First-principles data

With r²SCAN+rVV10, we obtain for a 5-layer stack of WSe2 in AbA BaB AcA CbC BcB stacking (sites lettered from the bottom, anions in capitals) (remark: not checked against measurements) a valence band maximum at the Γ point with respect to the top-surface vacuum level of -5.104 eV, a fraction of the VBM probability density in layer 1 from the bottom of 1 %, a fraction of the VBM probability density in layer 2 from the bottom of 11 %, a fraction of the VBM probability density in layer 3 from the bottom of 33 %, a fraction of the VBM probability density in layer 4 from the bottom of 43 % and a fraction of the VBM probability density in layer 5 from the bottom of 12 %.

With transition-state theory on HSE06-D3(BJ)//r²SCAN+rVV10, we obtain for the reaction AsH3(g) → AsH2* + H* (dissociative adsorption; AsH2 goes to the Si atom and H to the Ge atom) at the two atoms of one dimer (bare Si and bare Ge) on 2×1-reconstructed clean Si(001) (surface supercell of 2.36 nm²) (remark: r2SCAN+rVV10 missed its lab check on barriers) a log k (base 10, s⁻¹) referenced to the adsorbed state, T = 1000 °C of 9.7.

Calculations on an inhibitor layer of methanethiol (bound by MeSH → CH3S* + ½ H2) on bare Ru(0001) (1.57 nm² cell, 0.6 molecules per nm²) with r²SCAN+rVV10 yield a mean S-Ru bond length to the surface of 2.29 Å, an average Bader partial charge of the largest surface-bound fragment of a molecule of -0.25 e and a supercell dipole moment change from the uninhibited surface, positive when the positive end points to the vacuum of 0.47 e Å.

With r²SCAN-D4//ωB97X-D3(BJ), we obtain for the post-reaction complex for the gas-phase ligand metathesis TiCl4 + Zn(C2H5)2 → Ti(C2H5)Cl3 + Zn(C2H5)Cl (total electron spin 0) (remark: not checked against measurements) a ΔH_298 with respect to the isolated reactants of -54.0 kJ mol⁻¹.

With scalar-relativistic ωB97M-V, we obtain for a two-atom system of uncharged P and Zr in free space (lowest-energy state found, with respect to the isolated atoms) (remark: not checked against measurements) an interaction energy ΔE_int at 0.5 Å of 1164.3 eV, an interaction energy ΔE_int at 0.6 Å of 658.5 eV, an interaction energy ΔE_int at 0.7 Å of 406.9 eV, an interaction energy ΔE_int at 0.8 Å of 265.8 eV, an interaction energy ΔE_int at 0.9 Å of 174.6 eV and an interaction energy ΔE_int at 1 Å of 113.5 eV.

Calculations on Ge at an interstitial site (Ge_{i}) in TaC [Fm-3m] with optB86b-vdW on r²SCAN geometries (remark: not checked against measurements; it pushes an atom of C off its site) yield an impurity formation energy of Ge with μ_Ge = E_bulk(Ge) of 8.97 eV.

With harmonic transition-state theory on rev-vdW-DF2, we obtain for the fragmentation of adsorbed CH3NH2 into CH3 and NH2 adspecies on Al-terminated Al3Ti(110) (remark: this method missed its lab check on barriers) a log10 of the forward rate constant in s⁻¹ at 200 °C of -5.0, a log10 of the forward rate constant in s⁻¹ at 300 °C of -1.7, a log10 of the forward rate constant in s⁻¹ at 400 °C of 0.7, a base-10 logarithm of the per-site reverse rate constant in s⁻¹ at 300 °C and unit coverages of -8.1 and a log10 of the reaction probability per gas-surface collision at 300 °C of -9.6.

Calculations on gas-phase dissociative attachment (e + Co(SiCl3)(CO)3 → SiCl3 + Co(CO)3⁻) with r²SCAN-D4//ωB97X-D3(BJ) (remark: not checked against measurements; the double hybrid and the other functionals disagree) yield a thermochemical threshold at 0 K of 0.30 eV.